DFT results

| Crystal | Space group | Method | Density of states within about 0.4 eV of the Fermi level [states/eV per atom] |
|---|---|---|---|
| ThSi2-type YSi₂ | I4₁/amd | r2SCAN | 0.424 |